Simulation summary

aluminum arsenide (AlAs) in F-43m, no. 216, interstitial zinc at the 90° Shockley partial with an arsenic core, Burgers vector 1/6⟨112⟩, line along ⟨110⟩, glide plane (111), core structure: glide set, with the double-period reconstruction, one defect per 16.1 Å of line | DFT-r2SCAN (remark: this method missed its lab check in Si; the core shifts or is rebuilt, so it depends on the defects' spacing; includes the potential of a charged line, which depends on the cell) | dislocation binding energy with the Fermi level at the middle of the band gap, positive if attractive, defect charge +2 in the bulk and -2 at the dislocation core 2.35 eV
gaseous TiMe4, name: tetramethyltitanium | G0W0@ωB97X-D3(BJ)//ωB97X-D3(BJ) (remark: not checked against measurements) | binding energy of occupied level 1 counted down from the HOMO, degenerate levels counted once 9.6 eV | binding energy of occupied level 2 counted down from the HOMO, degenerate levels counted once 10.4 eV | binding energy of occupied level 3 counted down from the HOMO, degenerate levels counted once 13.4 eV | binding energy of occupied level 4 counted down from the HOMO, degenerate levels counted once 13.9 eV | binding energy of occupied level 5 counted down from the HOMO, degenerate levels counted once 21.5 eV
the reaction Si3H8* → SiH3SiH2SiH2* + H* on Si-terminated C54-TiSi2(111) precovered with 4.4 CH3CH(CH3)O per nm², 1.36 nm² cell | harmonic transition-state theory on RPBE//rev-vdW-DF2 (remark: the surface itself rearranges; the layer rearranges into a higher form than its reference, and a lower one may exist; the layer has a lower arrangement that the search missed; the saddle has no imaginary mode on a rigid slab; counts from the reactant's rearranged layer; the top may be too high, as its layer is in a higher form than the reactant's; the search may have missed a lower arrangement of the layer; the barrier may be too low, as DFT didn't follow the whole path) | base-10 logarithm of the per-site reverse rate constant in s⁻¹ at 300 °C and unit coverages -3.0
O_2Ge≡Si• near the interface of SiO2 on Ge(001), 1.1 Å into the amorphous SiO2 from interface 2, total charge 0, reaction: Si• + HCl → Si-Cl + H | r2SCAN+rVV10 (remark: one path at one site in one model; not checked against measurements) | energy of the reaction-path starting point relative to the neutral dangling bond and HCl at infinite separation 0.08 eV | transition-state energy relative to the isolated neutral dangling bond and gas-phase HCl 0.36 eV | reaction energy for infinitely separated reactants and products -0.06 eV
Si3H8* → SiH3SiH2SiH2* + H* on Co/Si-terminated CoSi(100) with 2.6 acac per nm², 1.56 nm² cell, acac: acetylacetonate | harmonic transition-state theory on optB88-vdW//rev-vdW-DF2 (remark: the same calculation in rev-vdW-DF2 missed its lab check on clean surfaces' barriers; an adsorbate has partly split; it may split as it lands) | 200 °C forward rate constant, log10(k/s⁻¹) 7.6 | 300 °C forward rate constant, log10(k/s⁻¹) 8.7 | 400 °C forward rate constant, log10(k/s⁻¹) 9.4
Bi2O2Se in I4/mmm, no. 139, decohesion between adjacent (001) planes, anti-ThCr2Si2-type structure, cut between atomic planes 1.81 Å apart, with Se outermost on one side and Bi on the other | DFT-r2SCAN | decohesion stress at 1.05 Å opening without atomic relaxation 14.9 GPa | decohesion stress at 1.4 Å opening without atomic relaxation 13.5 GPa | decohesion stress at 1.9 Å opening without atomic relaxation 9.19 GPa | decohesion stress at 2.6 Å opening without atomic relaxation 3.55 GPa | decohesion stress at 3.6 Å opening without atomic relaxation 1.31 GPa
amorphous mixed oxide of indium, gallium and zinc in the atomic proportions 1:4:1, O atom (neighbours Ga at 1.89 Å (which has 4 O), Ga at 1.98 Å (4 O), Ga at 1.98 Å (4 O), In at 2.57 Å (5 O); 2.51 Å from the defect) at an O vacancy (charge +2; the missing O was bonded to 2 In and 1 Ga; nearest metals Ga at 2.2 Å, In at 2.5 Å, In at 2.6 Å, Ga at 3.1 Å and In at 3.4 Å), 1 eV broadening, energies calibrated against the measured ZnO peak | r2SCAN with a full core hole (remark: such values missed their lab check; a learned potential made the glass) | E_onset (O K-edge, σ = 0.25 Mb) 532.97 eV | E_centroid (O K-edge XAS, 528–548 eV) 538.29 eV | O K-edge XAS peak position (1st of 2 peaks) 535.2 eV | energy of the 2nd of 2 maxima in the oxygen K-edge X-ray absorption spectrum 538.2 eV
4H-SiC(0001) with 1 ML of OH atop the surface Si atoms, band of the bend of OH bonded to Si (the higher in wavenumber of 2 such; one mode per cell) at the reacting site before the step O-H* + HfCl4 → O-HfCl3* + HCl, cell area 1.0 nm² | rev-vdW-DF2 (remark: an idealized termination) | vibrational frequency in the harmonic approximation 1049 1/cm
CH3CHCHCH2(ads) on Rh(100) | RPBE//rev-vdW-DF2 (remark: the same calculation in rev-vdW-DF2 missed its lab check) | formation energy w.r.t. CH4(g) + H2(g) 3.54 eV
galena (PbS) in Fm-3m, Zr on Pb's site | DD-RSH-CAM + a hydrogenic model with r2SCAN's band mass (remark: spin-orbit coupling matters here, and is left out; less sure for a partly filled d or f shell; this method missed its lab check) | (+/2+) double donor level above the valence band 0.59 eV | (+/2+) double donor level below the conduction band 0.00 eV | (0/+) donor level above the valence band 0.59 eV | (0/+) donor level below the conduction band 0.00 eV
reactant complex of the gas-phase protolysis CuI + (CH3)2NNH2 → Cu(CH3N(CH3)NH) + HI, singlet spin state | ωB97X-D3(BJ) | ΔS(298 K, 1 bar) relative to separated reactants -156.8 J/(mol K) | Hirshfeld group charge Q of the atoms originating from the first reactant -0.25 e
non-crystalline In-Zn oxide of metal composition In:Zn = 1:2, Zn atom (bonded to 4 O at 1.92 to 2.05 Å), quenched, defect-free, sample ID 6 | HSE06 on r2SCAN geometries (remark: such values missed their lab check; a learned potential made the glass; the sign means little, as η is near 1) | electric quadrupole interaction constant C_Q(⁶⁷Zn) -16.6 MHz
gas-phase dissociative ionization e⁻ + Ti(SMe)4 → Ti(SMe)3 + SMe⁺ (rearranged) + 2 e⁻ | r2SCAN-D4//ωB97X-D3(BJ) (remark: not checked against measurements) | Eth (thermochemical, 0 K) 11.13 eV
one H atom in Pt(111) (substitutional site, top surface layer), H against the vacancy wall, formation of the vacancy counted | rev-vdW-DF2 | height h of H above the top atoms of the bare surface 0.82 Å | H off-centering distance 1.97 Å | nearest H–Pt separation 1.75 Å | partial charge on H from Bader analysis -0.03 e | largest shift in a host atom's position 0.09 Å
gallium nitride (GaN), Cd_Ga-Mn_Ga, charge +1, spin 1, about Cs symmetry, nucleus: Ga with 4 N at 1.88 to 2.05 Å, 3.26 Å from the atom with the most spin, mean of 2 alike | PBEsol on HSE06 geometries | e²qQ/h for ⁶⁹Ga 27.2 MHz | spin density integrated over the atom's Voronoi cell 0.008 electrons
amorphous mixed oxide of indium, gallium and zinc in the atomic proportions 1:3:2, Ga atom (bonded to 4 O; 3.88 Å from the defect) at an O vacancy (charge 0; the missing O was bonded to 1 In and 2 Ga; nearest metals Ga at 1.8 Å, In at 1.8 Å, Ga at 2.8 Å, Ga at 3.3 Å and Zn at 3.3 Å) | HSE06 on r2SCAN geometries (remark: such values missed their lab check; a learned potential made the glass) | quadrupole interaction constant C_Q of the ⁷¹Ga nucleus 20.8 MHz
Re in P63/mmc, Co on Re's site at the I2 stacking fault on (0001) | DFT-r2SCAN | Bader charge of Co at the site nearest the fault plane -0.07 e | nearest-neighbour distance of Co at the site closest to the fault plane 2.682 Å | QTAIM charge of Co at a site remote from the fault -0.11 e | Co nearest-neighbour distance far from the fault plane 2.684 Å | defect relaxation volume away from the fault, in the bulk-like region -4.2 Å3
aqueous cleavage of the Si-O bond of Si(C(CH3)3)(CH3)2-OSiH3 (a cluster model of a silylated oxide or low-k film) by water (helped by H3PO4), with 3 extra water molecules treated explicitly, 1 mol L⁻¹ etchant, direct pathway involving no adduct | ωB97M-V/C-PCM//B3LYP-D4 (remark: this method missed its lab check) | ΔG‡ at 25 °C (maximum rise in G from the reactants or any prior minimum) 131.2 kJ/mol | log10(k_Eyring/s⁻¹) per bond at 25 °C with 1 mol/L etchant -10.2
bare Ge(100), with buckled dimers (p(2×2)), surface Ge atom (bonded to 3 Ge, and to C of the adsorbate; 0.4 Å below the adsorbate-free surface's top heavy atom) beside the adsorbed product of the step InMe3 → InMe2* + Me*, coverage 0.78 per nm² | HSE06 ΔSCF on r2SCAN+rVV10 geometries (remark: its lab check passed, but had no case like this; a 3p hole stands in for the 3d one; the product may have lower forms) | Ge 3d5/2 BE (vs. E_vac of the adsorbate-free surface, one-point calibration to experiment) 33.91 eV | ΔEB(Ge 3d5/2) relative to the substrate line 0.08 eV
amorphous In-Ga oxide (In:Ga = 3:1), O atom (bonded to 4 In; 3.27 Å from the defect) at an O vacancy holding one H (charge -1; as H on metal; the missing O was bonded to 4 In; nearest metals In at 1.7 Å, In at 2.3 Å, In at 2.4 Å, In at 2.7 Å and In at 3.2 Å) | LAK on r2SCAN geometries (remark: such values missed their lab check; a learned potential made the glass; it may ionize in a larger cell; metals trap two of the electrons, and in HSE06 such forms are almost never as stable as charge +1) | electric quadrupole coupling constant C_Q of the O-17 nucleus 2.37 MHz
Pt2Si in I4/mmm, free-standing 1.89 nm thick (001) film, 13 atomic layers, both faces Si-terminated, 300 K, current along [010], by projection on atomic spheres | DFT-r2SCAN | fraction of the ballistic conductance carried by layer 7 from the top (Si) 1.3 %
a free-standing (111) film of 6 cation layers cut from polar orthorhombic (Pca21) HfO2, polar axis c, with 1 × (OH⁻ added on the positive face and H⁺ added on the negative face), doped with 2 Gd for Hf and 1 O vacancy per 45 Å² cell, dopants in the outermost cation layer at the polarization's negative face | PBEsol on r2SCAN+rVV10 geometries (remark: the same calculation in r2SCAN+rVV10 missed its lab check; includes a lasting rearrangement of the host; the doped film is only metastable with the dopants in the middle) | segregation energy E_seg relative to the centre of the film (negative if favourable) -0.735 eV per Gd
Zn_6 cluster on graphene, lowest-energy geometry found, no chemical reaction with the support | r2SCAN+rVV10 (remark: this method missed its lab check; a larger cell may hold a lower, longer shape) | island binding energy per atom with respect to well-separated adatoms (> 0 if bound) 0.34 eV | binding energy of one atom to the rest of the adsorbed cluster, relative to an isolated adatom (positive if bound) 0.42 eV | formation energy per metal atom (reference: bulk metal) 1.20 eV | energy released per atom on forming the adsorbed cluster from free gas-phase atoms (positive if exothermic) 0.48 eV | E_4 + E_2 − EN (adsorbed clusters, N the total number of atoms) 0.65 eV | E_3 + E_3 − EN (adsorbed clusters, N the total number of atoms) 1.01 eV
C-type Y2O3, Ge_Y center, Y sublattice position coordinated by 6 O atoms, mean separation 2.28 Å, total spin magnetization 0 μB (charge state -1), 1 μB (charge state -2), metastable state of the -1 defect | HISS (remark: one vibration describes it poorly; the host also self-traps holes; from an extrapolated curve; such barriers missed their lab check, and real ones can be far lower) | ΔEb for h⁺ capture (Marcus), initial charge state -2 2.27 eV
aqueous ligand substitution [As(H3SiO4)(OH)2] + H4SiO4 → [As(H3SiO4)2(OH)] + H2O, ligand, in any protonation state: silicate | r2SCAN-D4/SMD//B3LYP-D4 with 12 explicit outer waters (remark: not checked against measurements, and ωB97M-V/SMD's mean absolute error on binding constants is 2.5 log units) | decimal logarithm of the equilibrium constant K at 25 °C -3.6
the gas-phase protolysis NbH2Cl3 + H2 → NbH3Cl2 + HCl | CCSD(T)//ωB97X-D3(BJ) (remark: the same calculation in ωB97M-V missed its lab check on transition metals' reaction enthalpies) | 298 K reaction enthalpy 115.1 kJ/mol
diffusion of Co along the boundary of a Σ7 (321)[-111] symmetric tilt bicrystal of fcc Cu | RPBE (remark: the same calculation in r2SCAN missed its lab check) | total activation energy for diffusion along [-111] 1.01 eV | total activation energy for diffusion along [1-45] 1.01 eV | activation energy in the easiest direction minus the bulk value -0.83 eV | lowest grain-boundary diffusion activation energy relative to bulk, including the segregation energy -0.83 eV
untwisted (0°) bilayer of MgCl2 atop SnS2 under in-plane interlayer translation from AbC AbC to AbC BcA, anion positions in capital letters, lowest plane first, strained to remove the lattice mismatch | optB86b-vdW (remark: not checked against measurements) | unit cell length a 3.654 Å | shift in the vacuum electrostatic potential step, Δ(V_above − V_below) -25.4 mV | reversible 2D polarisation P⊥ (half the absolute change in perpendicular dipole moment per unit area) 0.112 pC/m | ideal interlayer shear strength for sliding from AbC AbC stacking 249 MPa
Si(111), with one H on each top Si atom, then modified (added HCl: 3.5 per nm²), recoil ejection of H from the surface, kick along the outward normal to the H atom, which has 1 H-Si bond to the surface and lies 0.20 Å below the highest atom, 1.15 nm² cell at 0 K, one trajectory after a recoil of 4.468 eV | r2SCAN molecular dynamics | instantaneous restoring force experienced by H at time 1.88 fs 2.23 eV/Å | instantaneous restoring force experienced by H at time 4.04 fs 2.77 eV/Å | instantaneous restoring force experienced by H at time 6.77 fs 1.80 eV/Å | instantaneous restoring force experienced by H at time 10.32 fs 0.88 eV/Å | instantaneous restoring force experienced by H at time 16.21 fs 0.33 eV/Å
low-cristobalite SiO2(101) carrying 4.9 single (Q³) SiOH groups per 100 Å², reaction O-AlH2(NEtMe2)* + NH3 → O-AlH(NH2)(NEtMe2)* + H2 (co-reactant's ligand exchange; following O-H* + AlH3(NEtMe2) → O-AlH2(NEtMe2)* + H2; the grafted Al is bonded to one O of the surface), 1.63 nm² supercell | transition-state theory on rev-vdW-DF2//r2SCAN+rVV10 (remark: r2SCAN+rVV10 missed its lab check on barriers; a lower path may exist) | log10 of the barrier-crossing rate in s⁻¹ per vacant site from the gas phase at 100 °C and 1 Torr 3.1 | log10 of the barrier-crossing rate in s⁻¹ per vacant site from the gas phase at 200 °C and 1 Torr 2.9 | log10 of the barrier-crossing rate in s⁻¹ per vacant site from the gas phase at 300 °C and 1 Torr 2.7 | log10 of the barrier-crossing rate in s⁻¹ per vacant site from the gas phase at 400 °C and 1 Torr 2.6 | log10 surface reaction rate constant (s⁻¹, from the adsorbed state, 100 °C) 4.8 | log10 surface reaction rate constant (s⁻¹, from the adsorbed state, 200 °C) 6.3
amorphous In-Ga-Zn oxide (In:Ga:Zn = 4:1:1), O atom (bonded to 2 In and 1 Zn at 1.94 to 2.13 Å), defect-free, quenched sample 5 | DFT-r2SCAN (remark: such values missed their lab check; a learned potential made the glass; the sign means little, as η is near 1) | electric quadrupole coupling constant C_Q of the O-17 nucleus 4.82 MHz | quadrupolar asymmetry parameter ηQ 0.97
reaction CH3C(CH2)CH3* → CH3C(CH)CH3* + H* on Al-terminated D023-ZrAl3(110) | harmonic transition-state theory on optB88-vdW//rev-vdW-DF2 (remark: the same calculation in rev-vdW-DF2 missed its lab check on barriers) | 200 °C forward rate constant, log10(k/s⁻¹) -0.1 | 300 °C forward rate constant, log10(k/s⁻¹) 2.2 | 400 °C forward rate constant, log10(k/s⁻¹) 3.9 | base-10 logarithm of the per-site reverse rate constant in s⁻¹ at 300 °C and unit coverages 1.2 | log10 of the reaction probability per gas-surface collision at 300 °C -7.2